Crystal; Case; Method; Remark; Quadrupole coupling C_Q of ¹⁷O [MHz]
InGaZnO4 with an amorphous structure; O atom (bonded to 1 In, 1 Ga and 1 Zn at 1.85 to 2.01 Å), quenched sample no. 1, free of defects; HSE06 on r²SCAN geometries; "such values missed their lab check; a learned potential made the glass"; 5.44